Simulation summary

Q: What does r2SCAN give for a Ga atom (neighbours O at 1.81, 1.87 and 1.87 Å; nearest metal Ga at 2.92 Å; 2.26 Å from the defect) with the most spin in its sphere at an O vacancy holding one H (charge 0; as H on metal; the missing O was bonded to 2 Ga and 1 Zn; nearest metals Ga at 1.7 Å, Zn at 2.0 Å, Ga at 2.3 Å, Zn at 3.0 Å and Zn at 3.4 Å) in low-density a-InGaZnO4 model with ρ = 5.24 g·cm⁻³ (remark: a learned potential made the glass; it may ionize in a larger cell; this form is never the stable one in HSE06)?
A: The site-projected s spin magnetisation (PAW sphere) is 0.051 electrons, the p spin population ρp inside the atom's PAW sphere is 0.070 electrons and the d-projected spin population within the atomic PAW sphere is 0.013 electrons.

Task: estimate the HSE06 on r²SCAN geometries result for an In atom (neighbours O at 2.13, 2.14, 2.17, 2.20, 2.24 and 2.62 Å; nearest metal Ga at 3.01 Å; 4.86 Å from the defect) at an O vacancy holding one H (charge 0; as H on metal; the missing O was bonded to 2 In and 2 Ga; nearest metals Ga at 1.9 Å, Ga at 2.1 Å, In at 2.2 Å, In at 2.6 Å and Ga at 3.4 Å) in a-InGaO (In:Ga = 2:1) (remark: a learned potential made the glass; the structure isn't a minimum in HSE06; it may ionize in a larger cell; this form is never the stable one in HSE06).
Answer: site-projected s spin magnetisation (PAW sphere) 0.005 electrons, p spin population ρp inside the atom's PAW sphere 0.002 electrons and d-projected spin population within the atomic PAW sphere 0.001 electrons

Task: estimate the HSE06 on r²SCAN geometries result for a Zn atom (neighbours O at 1.93, 1.95 and 2.05 Å; H at 1.72 Å; nearest metal Zn at 2.81 Å; 1.72 Å from the defect) at an O vacancy with one H 3.3 Å away (charge 0; as H on metal; the missing O was bonded to 1 In and 2 Zn; the metals nearest to the vacant site are In at 2.0 Å, In at 2.0 Å, In at 2.6 Å, In at 2.7 Å and In at 3.8 Å) in a-InZnO (In:Zn = 2:1) (remark: a learned potential made the glass; it may ionize in a larger cell; this form is never the stable one in HSE06).
Answer: site-projected s spin magnetisation (PAW sphere) 0.005 electrons, p spin population ρp inside the atom's PAW sphere 0.011 electrons and d-projected spin population within the atomic PAW sphere 0.004 electrons

Task: estimate the r2SCAN result for an H atom (neighbours Zn at 1.76 Å (which has 3 O), Ga at 1.80 Å (3 O); nearest O at 2.64 and 2.67 Å) at an O vacancy holding one H (charge 0; as H on metal; the missing O was bonded to 2 Ga and 1 Zn; nearest metals Ga at 1.8 Å, Zn at 2.0 Å, Ga at 2.4 Å, Ga at 2.6 Å and Zn at 3.2 Å) in a-GaZnO (Ga:Zn = 2:1) (remark: a learned potential made the glass; it may ionize in a larger cell; this form is never the stable one in HSE06).
Answer: site-projected s spin magnetisation (PAW sphere) 0.026 electrons

Q: What does LAK on r²SCAN geometries give for a Zn atom (neighbours O at 1.88, 1.90 and 1.96 Å; nearest metal Zn at 2.58 Å; 2.14 Å from the defect) with the most spin in its sphere at an O vacancy holding one H (charge 0; as H on metal; the missing O was bonded to 1 In and 3 Zn; nearest metals Zn at 1.6 Å, In at 2.1 Å, Zn at 2.1 Å, Zn at 2.1 Å and Zn at 3.1 Å) in a-InZnO (In:Zn = 1:3) (remark: a learned potential made the glass; it may ionize in a larger cell; this form is never the stable one in HSE06)?
A: The site-projected s spin magnetisation (PAW sphere) is 0.034 electrons, the p spin population ρp inside the atom's PAW sphere is 0.052 electrons and the d-projected spin population within the atomic PAW sphere is 0.008 electrons.

Q: What does LAK on r²SCAN geometries give for an H atom (neighbours Zn at 1.76 Å (which has 4 O), In at 1.86 Å (4 O), In at 2.38 Å (5 O); nearest O at 2.43 and 2.46 Å) at an O vacancy with one H 2.7 Å away (charge 0; as H on metal; the missing O was bonded to 1 In and 3 Zn; the metals nearest to the vacant site are Zn at 1.8 Å, Zn at 1.9 Å, Zn at 1.9 Å, In at 2.6 Å and In at 2.9 Å) in amorphous In-Zn oxide (In:Zn = 1:2) (remark: a learned potential made the glass; it may ionize in a larger cell; this form is never the stable one in HSE06)?
A: The site-projected s spin magnetisation (PAW sphere) is 0.009 electrons.

Task: estimate the LAK on r²SCAN geometries result for a Ga atom (neighbours O at 1.86, 1.88 and 2.01 Å; nearest metal Zn at 2.61 Å; 2.84 Å from the defect) with the most spin in its sphere at an O vacancy holding one H (charge 0; as H on metal; the missing O was bonded to 1 In and 2 Ga; nearest metals Ga at 1.7 Å, In at 2.2 Å, Ga at 2.8 Å, Ga at 2.8 Å and Ga at 3.3 Å) in a-InGaZnO (In:Ga:Zn = 1:3:2) (remark: a learned potential made the glass; this form is never the stable one in HSE06).
Answer: site-projected s spin magnetisation (PAW sphere) 0.181 electrons, p spin population ρp inside the atom's PAW sphere 0.119 electrons and d-projected spin population within the atomic PAW sphere 0.000 electrons

Task: estimate the r2SCAN result for an O atom (neighbours Zn at 1.98 Å (which has 4 O), Zn at 2.03 Å (4 O), In at 2.10 Å (3 O), In at 2.17 Å (4 O); 2.88 Å from the defect) at an O vacancy holding one H (charge 0; as H on metal; the missing O was bonded to 2 In and 1 Zn; nearest metals Zn at 1.8 Å, In at 1.8 Å, In at 3.3 Å, Ga at 3.5 Å and In at 3.5 Å) in amorphous In-Ga-Zn oxide (In:Ga:Zn = 4:2:3) (remark: a learned potential made the glass; it may ionize in a larger cell; this form is never the stable one in HSE06).
Answer: site-projected s spin magnetisation (PAW sphere) 0.008 electrons and p spin population ρp inside the atom's PAW sphere 0.062 electrons

Task: estimate the HSE06 on r²SCAN geometries result for an In atom (neighbours O at 2.10, 2.15, 2.18, 2.18, 2.25 and 2.39 Å; nearest metal Ga at 3.07 Å; 4.1 Å from the defect) at an O vacancy with one H 6.0 Å away (charge 0; as H on metal; the missing O was bonded to 1 In and 2 Ga; the metals nearest to the vacant site are In at 2.0 Å, Zn at 2.2 Å, Ga at 2.5 Å, Ga at 3.0 Å and In at 3.1 Å) in a-InGaZnO (In:Ga:Zn = 2:3:1) (remark: a learned potential made the glass; this form is never the stable one in HSE06).
Answer: site-projected s spin magnetisation (PAW sphere) 0.008 electrons, p spin population ρp inside the atom's PAW sphere 0.004 electrons and d-projected spin population within the atomic PAW sphere 0.001 electrons

Q: What does r2SCAN give for a Zn atom (neighbours O at 1.92, 1.94, 1.99 and 2.05 Å; nearest metal Zn at 2.72 Å; 4.99 Å from the defect) at an O vacancy holding one H (charge 0; as H on metal; the missing O was bonded to 1 Ga and 3 Zn; nearest metals Ga at 1.7 Å, Zn at 2.0 Å, Zn at 2.8 Å, Zn at 3.1 Å and Ga at 3.5 Å) in a-GaZnO (Ga:Zn = 1:2) (remark: a learned potential made the glass; the structure isn't a minimum in HSE06; it may ionize in a larger cell; this form is never the stable one in HSE06)?
A: The site-projected s spin magnetisation (PAW sphere) is 0.004 electrons, the p spin population ρp inside the atom's PAW sphere is 0.001 electrons and the d-projected spin population within the atomic PAW sphere is 0.001 electrons.

Q: What does LAK on r²SCAN geometries give for an In atom (neighbours O at 2.04, 2.04, 2.07 and 2.17 Å; nearest metal Ga at 3.10 Å; 4.2 Å from the defect) at an O vacancy holding one H (charge 0; as H on metal; the missing O was bonded to 1 In and 2 Ga; nearest metals Ga at 1.8 Å, In at 2.2 Å, Ga at 2.3 Å, Ga at 3.3 Å and Ga at 3.7 Å) in amorphous In-Ga oxide (In:Ga = 1:2) (remark: a learned potential made the glass; this form is never the stable one in HSE06)?
A: The site-projected s spin magnetisation (PAW sphere) is 0.002 electrons, the p spin population ρp inside the atom's PAW sphere is 0.001 electrons and the d-projected spin population within the atomic PAW sphere is 0.000 electrons.

Task: estimate the LAK on r²SCAN geometries result for a Zn atom (neighbours O at 1.94, 1.97, 2.01 and 2.05 Å; nearest metal In at 2.96 Å; 4.78 Å from the defect) at an O vacancy with two H 2.4 and 2.7 Å away (charge +1; as H2; the missing O was bonded to 1 In, 1 Ga and 1 Zn; the metals nearest to the vacant site are Ga at 2.0 Å, Zn at 2.0 Å, In at 2.9 Å, Ga at 3.1 Å and Ga at 3.2 Å) in amorphous In-Ga-Zn oxide (In:Ga:Zn = 1:2:1) (remark: a learned potential made the glass; this form is never the stable one in HSE06).
Answer: site-projected s spin magnetisation (PAW sphere) 0.003 electrons, p spin population ρp inside the atom's PAW sphere 0.003 electrons and d-projected spin population within the atomic PAW sphere 0.001 electrons

Task: estimate the HSE06 on r²SCAN geometries result for a Zn atom (neighbours O at 1.94, 1.99 and 2.00 Å; H at 1.74 Å; nearest metal In at 2.85 Å; 1.74 Å from the defect) at an O vacancy holding one H (charge 0; as H on metal; the missing O was bonded to 2 In and 1 Zn; nearest metals In at 1.9 Å, Zn at 2.0 Å, In at 2.5 Å, Ga at 3.3 Å and In at 3.5 Å) in a-InGaZnO (In:Ga:Zn = 3:1:1) (remark: a learned potential made the glass; it may ionize in a larger cell; this form is never the stable one in HSE06).
Answer: site-projected s spin magnetisation (PAW sphere) 0.000 electrons, p spin population ρp inside the atom's PAW sphere 0.008 electrons and d-projected spin population within the atomic PAW sphere 0.011 electrons

Q: What does LAK on r²SCAN geometries give for an In atom (neighbours O at 2.01, 2.05, 2.09 and 2.09 Å; nearest metal In at 3.27 Å; 6.77 Å from the defect) at an O vacancy holding one H (charge 0; as H on metal; the missing O was bonded to 2 In and 1 Ga; nearest metals Ga at 2.1 Å, In at 2.4 Å, In at 2.8 Å, In at 3.2 Å and In at 3.5 Å) in a-InGaZnO (In:Ga:Zn = 10:1:1) (remark: a learned potential made the glass; it may ionize in a larger cell; this form is never the stable one in HSE06)?
A: The site-projected s spin magnetisation (PAW sphere) is 0.006 electrons, the p spin population ρp inside the atom's PAW sphere is 0.005 electrons and the d-projected spin population within the atomic PAW sphere is 0.001 electrons.

Task: estimate the LAK on r²SCAN geometries result for a Ga atom (neighbours O at 1.84, 1.86, 1.87 and 1.89 Å; nearest metal Ga at 2.84 Å; 6.2 Å from the defect) at an O vacancy holding one H (charge 0; as H on metal; the missing O was bonded to 1 In, 1 Ga and 1 Zn; nearest metals Zn at 2.3 Å, Ga at 2.4 Å, In at 2.6 Å, Ga at 2.9 Å and Zn at 3.1 Å) in a-InGaZnO (In:Ga:Zn = 1:4:1) (remark: a learned potential made the glass; this form is never the stable one in HSE06).
Answer: site-projected s spin magnetisation (PAW sphere) 0.003 electrons, p spin population ρp inside the atom's PAW sphere 0.002 electrons and d-projected spin population within the atomic PAW sphere 0.001 electrons

Q: What does HSE06 on r²SCAN geometries give for an O atom (neighbours Ga at 1.84 Å (which has 4 O), Ga at 1.90 Å (4 O), Zn at 2.00 Å (4 O); 2.46 Å from the defect) at an O vacancy with one H 2.4 Å away (charge 0; as H on metal; the missing O was bonded to 1 Ga and 2 Zn; the metals nearest to the vacant site are Zn at 1.6 Å, Ga at 1.8 Å, Ga at 2.7 Å, Zn at 2.9 Å and Zn at 3.4 Å) in a-InGaZnO (In:Ga:Zn = 1:3:6) (remark: a learned potential made the glass; this form is never the stable one in HSE06)?
A: The site-projected s spin magnetisation (PAW sphere) is 0.004 electrons and the p spin population ρp inside the atom's PAW sphere is 0.037 electrons.

Task: estimate the r2SCAN result for an In atom (neighbours O at 2.08, 2.14, 2.23, 2.26 and 2.27 Å; nearest metal In at 3.06 Å; 2.57 Å from the defect) at an O vacancy with one H 2.3 Å away (charge 0; as H on metal; the missing O was bonded to 4 In; the metals nearest to the vacant site are In at 1.9 Å, In at 2.3 Å, In at 2.6 Å, In at 2.8 Å and In at 3.5 Å) in a-InGaZnO (In:Ga:Zn = 2:1:1) (remark: a learned potential made the glass; this form is never the stable one in HSE06).
Answer: site-projected s spin magnetisation (PAW sphere) 0.008 electrons, p spin population ρp inside the atom's PAW sphere 0.006 electrons and d-projected spin population within the atomic PAW sphere 0.003 electrons

Task: estimate the r2SCAN result for a Ga atom (neighbours O at 1.82, 1.86 and 1.87 Å; nearest metal Ga at 3.13 Å; 1.76 Å from the defect) with the most spin in its sphere at an O vacancy with one H 2.3 Å away (charge 0; as H on metal; the missing O was bonded to 3 Ga; the metals nearest to the vacant site are Ga at 1.8 Å, Ga at 2.0 Å, Ga at 2.2 Å, Ga at 3.1 Å and Zn at 3.4 Å) in amorphous Ga-Zn oxide (Ga:Zn = 5:1) (remark: a learned potential made the glass; this form is never the stable one in HSE06).
Answer: site-projected s spin magnetisation (PAW sphere) 0.103 electrons, p spin population ρp inside the atom's PAW sphere 0.121 electrons and d-projected spin population within the atomic PAW sphere 0.005 electrons

Q: What does r2SCAN give for an H atom (neighbours Ga at 1.66 Å (which has 4 O), Ga at 1.99 Å (4 O); nearest O at 2.37 and 2.43 Å) at an O vacancy holding one H (charge 0; as H on metal; the missing O was bonded to 4 Ga; nearest metals Ga at 1.9 Å, Ga at 2.1 Å, Ga at 2.5 Å, Ga at 2.5 Å and Ga at 2.6 Å) in a-InGaO (In:Ga = 1:5) (remark: a learned potential made the glass; it may ionize in a larger cell; this form is never the stable one in HSE06)?
A: The site-projected s spin magnetisation (PAW sphere) is 0.025 electrons.

Q: What does HSE06 on r²SCAN geometries give for an O atom (neighbours Ga at 1.85 Å (which has 4 O), Ga at 1.88 Å (3 O), Ga at 1.90 Å (5 O); 5.4 Å from the defect) at an O vacancy holding one H (charge 0; as H on metal; the missing O was bonded to 3 Ga; nearest metals Ga at 2.0 Å, Ga at 2.1 Å, Ga at 2.1 Å, Ga at 3.0 Å and Ga at 3.2 Å) in am-Ga2O3 (remark: a learned potential made the glass; this form is never the stable one in HSE06)?
A: The site-projected s spin magnetisation (PAW sphere) is 0.005 electrons and the p spin population ρp inside the atom's PAW sphere is 0.048 electrons.

Q: What does r2SCAN give for an O atom (neighbours Ga at 1.82 Å (which has 4 O), Zn at 1.93 Å (3 O), Zn at 1.95 Å (4 O); 3.51 Å from the defect) at an O vacancy holding one H (charge 0; as H on metal; the missing O was bonded to 4 Zn; nearest metals Zn at 2.0 Å, Zn at 2.0 Å, Zn at 2.1 Å, Zn at 2.3 Å and Zn at 3.5 Å) in a-GaZnO (Ga:Zn = 1:5) (remark: a learned potential made the glass; it may ionize in a larger cell; this form is never the stable one in HSE06)?
A: The site-projected s spin magnetisation (PAW sphere) is 0.007 electrons and the p spin population ρp inside the atom's PAW sphere is 0.048 electrons.

Q: What does r2SCAN give for an H atom (neighbours Zn at 1.75 Å (which has 3 O), Zn at 1.80 Å (3 O); nearest O at 2.70 and 2.79 Å) at an O vacancy holding one H (charge 0; as H on metal; the missing O was bonded to 1 In and 3 Zn; nearest metals Zn at 1.9 Å, Zn at 2.2 Å, Zn at 2.2 Å, In at 2.7 Å and Zn at 3.1 Å) in a-InZnO (In:Zn = 1:5) (remark: a learned potential made the glass; it may ionize in a larger cell; this form is never the stable one in HSE06)?
A: The site-projected s spin magnetisation (PAW sphere) is 0.006 electrons.

Q: What does HSE06 on r²SCAN geometries give for an In atom (neighbours O at 2.11, 2.13, 2.18, 2.22, 2.27 and 2.36 Å; nearest metal In at 3.07 Å; 4.39 Å from the defect) at an O vacancy with one H 2.1 Å away (charge 0; as H on metal; the missing O was bonded to 2 In, 1 Ga and 1 Zn; the metals nearest to the vacant site are In at 1.7 Å, In at 1.8 Å, Ga at 2.5 Å, Zn at 2.6 Å and Zn at 3.2 Å) in a-InGaZnO (In:Ga:Zn = 2:1:3) (remark: a learned potential made the glass; this form is never the stable one in HSE06)?
A: The site-projected s spin magnetisation (PAW sphere) is -0.001 electrons, the p spin population ρp inside the atom's PAW sphere is -0.001 electrons and the d-projected spin population within the atomic PAW sphere is 0.000 electrons.

Q: What does r2SCAN give for an O atom (neighbours Ga at 1.90 Å (which has 4 O), Ga at 1.96 Å (4 O), Zn at 1.99 Å (3 O), Zn at 2.19 Å (4 O); 2.9 Å from the defect) at an O vacancy with one H 2.5 Å away (charge 0; as H on metal; the missing O was bonded to 1 Ga and 2 Zn; the metals nearest to the vacant site are Ga at 1.6 Å, Zn at 1.7 Å, Zn at 2.3 Å, Ga at 3.2 Å and Ga at 3.4 Å) in a-GaZnO (Ga:Zn = 1:1) (remark: a learned potential made the glass; this form is never the stable one in HSE06)?
A: The site-projected s spin magnetisation (PAW sphere) is 0.004 electrons and the p spin population ρp inside the atom's PAW sphere is 0.043 electrons.